Calculated properties

clean m-HfO<sub>2</sub>(-111), surface Hf atom (bonded to 6 O, and to Co of the adsorbate; 1.1 Å below the adsorbate-free surface's top heavy atom) beside intact adsorbed CoCp(CO)2, coverage 0.76 per nm² by r2SCAN ΔSCF on r2SCAN+rVV10 geometries (remark: its lab check passed, but had no case like this; less sure for a transition metal in a compound) → initial-state part of the Hf 4f7/2 shift (relative to the substrate's own line) 0.09 eV